Calculated properties

[r2SCAN] cubic YSn3 (Pm-3m, No. 221) (remark: doubtful): electronic density of states near the Fermi level (within about 0.2 eV) = 0.443 states/eV per atom
[PBEsol] tetragonal KCo2SbAs (I4mm, No. 107): electronic density of states near the Fermi level (within about 0.2 eV) = 0.445 states/eV per atom
[LDA] Si3CGe2 (I-4m2), (100) surface, 5.4 Å film: electronic density of states near the Fermi level (within about 0.2 eV) = 0.422 states/eV per atom
[PBE] AuGa (Pnma): electronic density of states near the Fermi level (within about 0.2 eV) = 0.264 states/eV per atom
[PBEsol] monoclinic Pt3Ge (010) surface (C2/m, No. 12), 7.8 Å thin film: electronic density of states near the Fermi level (within about 0.2 eV) = 0.678 states/eV per atom
[r2SCAN] hexagonal Ag2GaSn (11-20) surface (P-6m2, No. 187), 6.5 Å thin film (remark: doubtful): electronic density of states near the Fermi level (within about 0.2 eV) = 0.328 states/eV per atom
[rVV10] VSi2, (001)-oriented film, ca. 10 Å thick, outermost vanadium exchanged for tantalum: electronic density of states near the Fermi level (within about 0.2 eV) = 0.640 states/eV per atom
[PBE+D3(BJ)] trigonal TiS2 (P-3m1, No. 164), 2D slab, 1 layer thick: electronic density of states near the Fermi level (within about 0.2 eV) = 0.148 states/eV per atom